[r2SCAN meta-GGA] BaGe2O5 (space group C2/c): net moment = 0.00 μB per atom